Computed values

At the TM level, Bi substituting for Sb in Ti6InSb2 in P-62m (25% Bi) shows a density of electronic states g(E) within roughly 0.4 eV on either side of the Fermi level of 0.797 states/eV per atom.